We ran RPBE//rev-vdW-DF2 on RuO(CH3)F3* → RuOF3* + CH3* on Ru(0001) (remark: this method puts whole depositions too far uphill) and found that its ΔE of reaction with adsorbates at infinite separation is -0.58 eV. We ran r2SCAN+rVV10 on Sn incorporated on the P sublattice (SnP) in In4AsP3 [P-43m, #215] (atomically ordered alloy) (remark: the spin is unsure) and found that its number of unpaired electrons (q = +1) is 2, its number of unpaired electrons (q = 0) is 1, its number of unpaired electrons (q = -1) is 0.0, its μ_Sn in the PAW sphere at defect charge state q = +1 is 0.42 μB and its μ_Sn in the PAW sphere at defect charge state q = 0 is 0.21 μB. We ran r2SCAN ΔSCF on a Zn atom (with a share of the trapped electrons; neighbours O at 1.91 and 2.03 Å; nearest metal Ga at 2.51 Å; 1.72 Å from the defect) at an O vacancy (charge 0; the missing O was bonded to 2 In, 1 Ga and 1 Zn; nearest metals Ga at 1.6 Å, Zn at 1.7 Å, In at 2.5 Å, In at 3.2 Å and Ga at 3.8 Å) in InGaZnO4 (amorphous, low density, 5.24 g/cm³) (remark: not checked against measurements; a learned potential made the glass) and found that its ΔBE(Zn 2p) relative to the Zn mean in the defect-free film is 0.16 eV. We ran r2SCAN on InP (F-43m) at a substitutional Sn doping level of 6.1×10²⁰ cm⁻³ (In-site dopant fraction x = 3.12%) (without spin-orbit coupling, r2SCAN+rVV10 cell size and shape kept as before doping, periodically spaced neutral dopants) (remark: the same calculation in HSE06 missed its lab check) and found that its computed bandgap shift upon doping, measured between the host-like band edges is -0.080 eV. When the elementary step *SiIN(C(CH3)(NCH(CH3)2))(CH(CH3)2) → *SiI + *iPr-amd on the Si termination of CoSi2(111) (iPr-amd: N,N'-diisopropylacetamidinate) is calculated with rev-vdW-DF2 (remark: not checked against measurements), the ΔE of reaction with adsorbates at infinite separation is 0.06 eV. When the reaction Ni(CH3N(CH3)CH2C(CH3)O)(dmap)* → Ni(dmap)* + CH3N(CH3)CH2C(CH3)O* on Si-terminated NiSi2(111) (dmap: 1-dimethylamino-2-propoxide) is calculated with optB88-vdW//rev-vdW-DF2 (remark: this method puts whole depositions too far uphill), the ΔE of reaction with adsorbates at infinite separation is -1.23 eV. We ran HSE06 on an N vacancy near the interface of Si3N4 on Si(001) (0.1 Å into the Si from interface 1, at a site bonded to 3 Si) (remark: one site in one model) and found that its total spin magnetization in charge state +1 is 0.00 μB and its d(Si–Si), shortest across the vacancy in the +1 charge state is 2.88 Å. When the aqueous equilibrium [ZrCl(OH)(H2O)6]²⁺ + Cl⁻ + H⁺ ⇌ [ZrCl2(H2O)6]²⁺ + H2O is calculated with ωB97M-V/C-PCM//B3LYP-D4 with no outer waters and a literature proton hydration energy (remark: not checked against measurements, and ωB97M-V/SMD's mean absolute error on binding constants is 8.1 log units), the common logarithm of the reaction equilibrium constant at 25 °C is -5.2. We ran r2SCAN+rVV10 on Co_2 cluster on monolayer WSe2 (lowest-energy isomer identified, without surface reaction) (remark: this method missed its lab check; an atom lies within the surface; rests on an intact structure that is metastable against reacting with the surface; the flat form isn't level) and found that its −E_form per atom of the adsorbed cluster, relative to isolated adatoms (positive = stable) is 0.48 eV, its E_(N−1) + E1 − EN (adsorbed clusters and isolated adatom) is 0.96 eV and its energy released per atom on forming the adsorbed cluster from free gas-phase atoms (positive if exothermic) is 2.19 eV. When a single N2 molecule in an interstitial position in amorphous 1:5 In-Ga oxide (vs. gas-phase N2, Fermi level set to the CB edge, site by a void, relaxed structure for q = 0: N2 molecule, zero metal coordination on each N) is calculated with DD-PBE0 (remark: a learned potential made the glass; not checked against measurements; without dispersion; one site in one model), the formation energy of the defect in the 0 charge state is 1.45 eV. When the aqueous conversion of [Ce(SO4)2(OH)(H2O)3]⁻ (distorted dodecahedral, singlet, ligand bound by 4 sulfuryl O) to [Ce(SO4)2(OH)(H2O)4]⁻ (capped square antiprismatic, singlet, ligand bound by 4 sulfuryl O) (balanced by liquid water; ligand, in any protonation state: sulfate) is calculated with LC-ωPBE-D3(BJ)/SMD//B3LYP-D4 with no outer waters (remark: not checked against measurements), the standard free energy change ΔG° at 25 °C is 20.7 kJ/mol. When a hexagonal wurtzite Al0.67Sc0.33N(0001) slab between the N-terminated (111) surfaces of two VN electrodes shorted together (film thickness: 8 cation planes, alloy order: zigzag minority-cation chains, electrodes: rock-salt VN strained to the film, interfaces: abrupt, single domain, plane order: tail to head of P) is calculated with r2SCAN+rVV10 (remark: not checked against measurements; an electrode reconstructed), the LDOS at EF (cation plane 7) is 0.0020 per eV per cation and the LDOS at EF (cation plane 8) is 0.0080 per eV per cation. We ran r2SCAN on carborundum [P6_3mc, #186] (4H phase, strain applied normal to the (10-10) plane with in-plane lattice vectors fixed) (remark: not checked against measurements) and found that its σ_ideal (uniaxial strain, first true-stress peak) is 52.2 GPa, its engineering strain corresponding to the ideal tensile strength is 16.8 % and its ratio of theoretical strength to longitudinal modulus is 0.099. When e + MoSF2 → F + MoSF+ + 2e (dissociative ionization, gas phase) is calculated with r2SCAN-D4//ωB97X-D3(BJ) (remark: not checked against measurements), the thermochemical reaction threshold ΔE(0 K) is 13.86 eV. When [Ru(H2O)6]³⁺ + C4H4NO2⁻ ⇌ [Ru(C4H4NO2)(H2O)5]²⁺ + H2O in water (ligand, in any protonation state: succinimidate) is calculated with ωB97M-V/C-PCM//B3LYP-D4 with no outer waters (remark: the same calculation in ωB97M-V/SMD missed its lab check), the log10 of the stability constant at 25 °C is 34.0. When the Zr self-interstitial (Zr_i) in Zr4Al3 [P6/mmm, #191] is calculated with RPBE + transition-state theory with r2SCAN vibrations (remark: the same calculation in r2SCAN missed its lab check on diffusion in compounds; its lowest form is Zr on Al's site plus Al interstitial; a lower path may exist), the log₁₀(Dd / cm² s⁻¹) of the defect itself at 300 °C, perpendicular to the c axis is -8.0. When an O atom (bonded to 3 In and 1 Ga; 3.54 Å from the defect) at interstitial H (charge -1; as H on metal; nearest metals Ga at 1.6 Å, Ga at 2.0 Å, Ga at 2.8 Å, In at 3.2 Å and In at 3.2 Å) in indium gallium oxide (amorphous, 1 In per 1 Ga) is calculated with r2SCAN (remark: such values missed their lab check; a learned potential made the glass; usually not the lowest form at this charge), the ¹⁷O NMR quadrupolar coupling parameter C_Q is -2.39 MHz and the EFG tensor asymmetry is 0.23. We ran ωB97M-V//ωB97X-D3(BJ) on the gas-phase dissociative electron attachment e⁻ + AlMe2(OEt) → AlMe(OEt) + CH3⁻ (remark: not checked against measurements) and found that its thermochemical reaction threshold ΔE(0 K) is 3.57 eV. We ran transition-state theory with Eckart tunneling on r2SCAN-D4//ωB97X-D3(BJ) on the gas-phase oxidative addition CoCp(CO) + CH3CH2I → Co(C2H5)CpI(CO) (remark: the same calculation in ωB97M-V missed its lab check on rates; needs a change of spin, so may be far slower; may be far slower at low pressure; backside and radical paths weren't searched) and found that its log10 k (k in cm³ molecule⁻¹ s⁻¹, 100 °C, triplet path, high-pressure limit) is -18.5, its log10 k (k in cm³ molecule⁻¹ s⁻¹, 200 °C, triplet path, high-pressure limit) is -17.7, its log10 k (k in cm³ molecule⁻¹ s⁻¹, 300 °C, triplet path, high-pressure limit) is -17.1 and its log10 k (k in cm³ molecule⁻¹ s⁻¹, 400 °C, triplet path, high-pressure limit) is -16.7. When an O atom (neighbours Zn at 1.99 Å (which has 4 O), Zn at 2.01 Å (3 O), Zn at 2.05 Å (4 O), In at 2.12 Å (5 O); 2.96 Å from the defect) at an O vacancy holding one H (charge -1; as H on metal; the missing O was bonded to 4 Zn; nearest metals Zn at 1.8 Å, Zn at 1.9 Å, Zn at 2.1 Å, Zn at 2.7 Å and Zn at 3.1 Å) in indium zinc oxide (amorphous, 1 In per 5 Zn) is calculated with LAK ΔSCF on r2SCAN geometries (remark: not checked against measurements; a learned potential made the glass; it may ionize in a larger cell; metals trap two of the electrons, and in HSE06 such forms are almost never as stable as charge +1; without the cell's charged background, about 0.2 eV higher per unit of positive charge), the ΔBE(O 1s) relative to the O mean in the defect-free film is -0.13 eV. When the aqueous conversion of [Zn(HO2)(OH)(H2O)3] (distorted trigonal bipyramidal, singlet, ligand bound by 1 O, protonated at O) to [Zn(HO2)(OH)(H2O)2] (tetrahedral, singlet, ligand bound by 1 O, protonated at O) (balanced by liquid water; ligand, in any protonation state: peroxide) is calculated with LC-ωPBE-D3(BJ)/SMD//B3LYP-D4 with no outer waters (remark: not checked against measurements), the standard free energy change ΔG° at 25 °C is -10.3 kJ/mol. We ran PBEsol ΔSCF on r2SCAN+rVV10 geometries on an Al atom (in C2H6Al; bonded to 2 C, and to 2 O of the surface) of reacted AlMe3 (split into C2H6Al (on O) and CH3 (on Al)) on a-Al2O3 with OH coverage of 7.2 nm⁻² (coverage = 0.90/nm2) (remark: its lab check passed, but had no case like this; one small patch, and a learned potential made the glass; the surface is metastable, as it has a lower form; other products may be lower) and found that its binding energy offset of the aluminum 2p3/2 photoemission peak from the substrate's own peak is -0.74 eV. When MoCl5 adsorbed on a full inhibitor layer of butylphosphonic acid (bound by BuPO3H2 + OH* → PC4H10O3* + H2O; 5.6 per nm²), less one molecule per cell, on Cu2O(100) with a bridging OH density of 5.6 nm⁻², as a model of the native oxide on Cu (1.43 nm² supercell) is calculated with transition-state theory on rev-vdW-DF2//r2SCAN+rVV10 (remark: not checked against measurements; its electronic state is in doubt; the adsorbed precursor is ionized, so this holds only at about one per cell; the reference layer relaxed to a lower form; with estimated vibrations), the Arrhenius activation energy for molecular desorption (400 °C) is 0.80 eV, the log10[k_des,mol (s⁻¹)] at 250 °C is 8.6, the log10[k_des,mol (s⁻¹)] at 400 °C is 10.4 and the log10[k_des,mol (s⁻¹)] at 550 °C is 11.5. When H in an interstitial position (H_i) in wurtzite gallium(III) nitride [P6_3mc, #186] (charge 0, spin 1/2, about C3v symmetry, nucleus: N with 4 Ga at 1.94 to 1.95 Å, 5.18 Å from the atom with the most spin, mean of 3 alike) is calculated with r2SCAN on HSE06 geometries (remark: this charge is never the stable one; in a test radical the isotropic part was over 25% off the all-electron value), the isotropic hyperfine parameter A_iso of ¹⁴N is 2.67 MHz and the dipolar hyperfine coupling T of ¹⁴N (A∥ = A_iso + 2T) is 0.37 MHz.